{"formula": "AlF3", "sg": "Pm-3m", "xc": "PBE", "lattice parameter along the a axis [Å]": 3.640}